Computed values

| Crystal | Symmetry | Functional | Result |
|---|---|---|---|
| monoclinic C₈H₄F₄O | P2₁/c, #14 | r2SCAN+rVV10 | mean Bader basin volume (C) 9.1 Å³; mean Bader basin volume (H) 5.9 Å³; mean Bader basin volume (O) 17.4 Å³; mean Bader basin volume (F) 15.1 Å³ |
| monoclinic PdP₂S₆ | C2, #5 | r2SCAN+rVV10 | mean Bader basin volume (Pd) 14.5 Å³; mean Bader basin volume (P) 10.7 Å³; mean Bader basin volume (S) 25.3 Å³ |